Simulation summary

compound  system  functional  remark  result
inward diffusion of B at the Si-terminated (021) face of the C49 phase of TiSi2  axes a < c < b, 1.2 B atoms/nm², from its most stable site on the surface to that up to 2.37 Å deep  r2SCAN+rVV10 + harmonic transition-state theory on rescaled rev-vdW-DF2 geometries and vibrations  not checked against measurements; the real surface would probably be partly covered by its own adatoms; the saddle leads to a state with a displaced host atom  log10 of the rate constant in s⁻¹ (200 °C) -3.5; log10 of the rate constant in s⁻¹ (300 °C) -0.6; log10 of the rate constant in s⁻¹ (400 °C) 1.5
outward diffusion of O at the Si/Ti-terminated TiSi(210) surface  axes b < c < a, the most weakly bound atom of an adsorbed layer of 10.3 O atoms/nm² (10 per cell), with the others left on the surface, from its most stable site up to 2.15 Å deep to that on the surface  rev-vdW-DF2 + harmonic transition-state theory  not checked against measurements  log10 of the rate constant in s⁻¹ (200 °C) 3.0; log10 of the rate constant in s⁻¹ (300 °C) 4.8; log10 of the rate constant in s⁻¹ (400 °C) 6.1
N diffusion into the stepped Rh(211) surface  adsorbed nitrogen at 9.9 atoms per nm² (7 per cell), only the most loosely bound atom below the surface, moving from its most favorable site at most 2.15 Å deep to the most favorable one between 2.15 and 4.3 Å deep  BEEF-vdW + harmonic transition-state theory on rescaled rev-vdW-DF2 geometries and vibrations  not checked against measurements; a whole plane shifted sideways, so it may depend on the slab's size  log10 of the rate constant in s⁻¹ (200 °C) 0.1; log10 of the rate constant in s⁻¹ (300 °C) 2.4; log10 of the rate constant in s⁻¹ (400 °C) 3.9
outward diffusion of O at the Si/Ti-terminated Ti5Si3(0001) surface  the most weakly bound atom of an adsorbed layer of 4.2 O atoms/nm² (2 per cell), with the others left on the surface, from its most stable site 2.15 to 4.3 Å deep to that up to 2.15 Å deep  BEEF-vdW + harmonic transition-state theory on rescaled rev-vdW-DF2 geometries and vibrations  not checked against measurements; run without spin, though it may be magnetic  log10 of the rate constant in s⁻¹ (200 °C) -18.1; log10 of the rate constant in s⁻¹ (300 °C) -12.7; log10 of the rate constant in s⁻¹ (400 °C) -8.9
inward hopping of P at the Sc termination of ScSi(010)  axes c < a < b, 1.7 P atoms/nm², from its most stable site on the surface to that 2.15 to 4.3 Å deep  BEEF-vdW + harmonic transition-state theory on rescaled rev-vdW-DF2 geometries and vibrations  not checked against measurements; run without spin, though it may be magnetic; the saddle leads to a state with a displaced host atom  log10 of the rate constant in s⁻¹ (200 °C) -29.4; log10 of the rate constant in s⁻¹ (300 °C) -22.2; log10 of the rate constant in s⁻¹ (400 °C) -17.1
amorphous HfSiO4  reaction Si-O + CH3OH → Si-OCH3 + H-O of one molecule with one Si-O bond, at one 1.62 Å bond picked for a low transition state, with the attacked Si bonded to 4 O, and the leaving O to 1 Si and 2 Hf at angles of 93° and 171° to the bond  transition-state theory on r2SCAN+rVV10  not checked against measurements; a learned potential made the glass; other bonds change too; the search is unsure in glasses with a metal; the highest of 2 saddles; includes the molecule's move from another atom, where it may react more easily; the attacked bond doesn't fully break; a higher saddle may lie on the way; no tunnelling or back reaction  log10 of the rate constant in s⁻¹ (once the molecule is beside the bond, 400 °C) 3.6; log10 of the rate constant in s⁻¹ (once the molecule is beside the bond, 900 °C) 7.6
outward diffusion of F at the Ni/Si-terminated NiSi(111) surface  axes b < a < c, the most weakly bound atom of an adsorbed layer of 5.2 F atoms/nm² (4 per cell), with the others left on the surface, from its most stable site up to 2.15 Å deep to that on the surface  r2SCAN+rVV10 + harmonic transition-state theory on rescaled rev-vdW-DF2 geometries and vibrations  not checked against measurements; metastable, as a structure with another adatom moved lies lower; a whole plane shifted sideways, so it may depend on the slab's size; the saddle leads to a state with another adatom moved  log10 of the rate constant in s⁻¹ (200 °C) 9.1; log10 of the rate constant in s⁻¹ (300 °C) 9.7; log10 of the rate constant in s⁻¹ (400 °C) 10.2
subsurface B migration toward the (10-11) surface of Ru  1.5 × 10¹⁴ B atoms/cm², migration from the most favorable site 2.15–4.3 Å deep to the most favorable one no deeper than 2.15 Å  BEEF-vdW + harmonic transition-state theory on rescaled rev-vdW-DF2 geometries and vibrations  not checked against measurements  log10 of the rate constant in s⁻¹ (200 °C) -3.5; log10 of the rate constant in s⁻¹ (300 °C) -0.6; log10 of the rate constant in s⁻¹ (400 °C) 1.4